Computed values

At the HSE06+D3 level, corrosive sublimate (Pnma, no. 62) (+1.5% biaxial strain parallel to (100)) shows an ε⊥ (normal to the (100) plane) of -0.741 %.
At the r²SCAN+D3(BJ) level, Hf2STe3 (C2/m, no. 12) (+2% biaxial strain parallel to (100)) shows an ε⊥ (normal to the (100) plane) of -1.242 %.
According to DFT (PBEsol), neptunium silicide (NpSi) (P2_1/m, no. 11) (+4.5% biaxial strain parallel to (100)) has an ε⊥ (normal to the (100) plane) of -3.172 %.
According to HSE06 hybrid DFT, GeS2 (I-42d) (+2% biaxial strain in the (100) plane) (remark: doubtful) has an ε⊥ (normal to the (100) plane) of -0.963 %.
According to r2SCAN meta-GGA, intermetallic SrMg2Hg2 (I4/mmm, no. 139) (+2.4% biaxial strain parallel to (100)) (remark: doubtful: the k-mesh, or the interpolation on it, may be too coarse) has an ε⊥ (normal to the (100) plane) of -5.180 %.
At the HSE06 hybrid DFT level, N-Nb2O5 (C2/m) (+3% biaxial strain in the (100) plane) shows an ε⊥ (normal to the (100) plane) of -2.803 %.
At the DFT (PBEsol) level, palladium platinum bismuth oxide (PdPtBi2O8) (P2/m, no. 10) (-1% biaxial strain parallel to (100)) (remark: doubtful: the cells may differ in a second way, such as a distortion that only some of them made, so their differences needn't come from the stated change) shows an ε⊥ (normal to the (100) plane) of 1.947 %.